Calculated properties

Compound	Symmetry	Case	Theory	Result
Th-Pb compound Th5Pb4	P6_3/mcm	Sb_Pb center (9-fold site), sublattice concentration 1/16	r2SCAN	lattice constant a 9.814 Å; lattice constant c 6.643 Å; mean distance from the doped site to its 9 nearest neighbours 3.411 Å; change in volume per atom -0.417 %
W-Pt-Cu compound WPt6Cu	P4/mmm	Au_Cu center, sublattice concentration 1/4	r2SCAN	lattice constant a 3.948 Å; lattice constant c 7.711 Å; mean distance from the doped site to its 12 nearest neighbours 2.827 Å; change in volume per atom 1.249 %
BeZn2Te3 (beryllium zinc telluride)	P3m1	-	HSE06	lattice constant a 7.317 Å; lattice constant b 4.225 Å; lattice constant c 10.39 Å; density 5.404 g/cm³; mean distance to the nearest neighbour 2.547 Å; mean distance from Te to its 4 nearest neighbours 2.592 Å
BaSr4O5	C2/m	Se substituting for O (next to 2 Ba and 4 Sr), 4% Se	HSE06	lattice constant a 12.38 Å; lattice constant b 3.734 Å; lattice constant c 9.178 Å; mean distance from the doped site to its 6 nearest neighbours 2.896 Å; change in volume per atom 3.006 %
In2Ga2PAs3	Cmm2	Ge substituting for In, 1 in 8	r2SCAN	lattice constant a 8.203 Å; lattice constant b 8.227 Å; lattice constant c 5.864 Å; mean distance from the doped site to its 4 nearest neighbours 2.495 Å; change in volume per atom -0.410 %
β-Ti3Au	-	Ag_Ti center, sublattice concentration 1/24	r2SCAN	lattice constant a 5.089 Å; mean distance from the doped site to its 14 nearest neighbours 2.973 Å; change in volume per atom 0.298 %
PtTe2 (platinum telluride)	P-3m1	Cl_Te center, sublattice concentration 1/18	r2SCAN	lattice constant a 4.027 Å; lattice constant c 5.617 Å; mean distance from the doped site to its 3 nearest neighbours 2.772 Å; change in volume per atom 0.469 %
MgGd3O (magnesium gadolinium oxide)	R-3m	Ca_Mg center, sublattice concentration 1/6	PBEsol	lattice constant a 6.832 Å; lattice constant c 8.399 Å; mean distance from the doped site to its 12 nearest neighbours 3.445 Å; change in volume per atom 1.300 %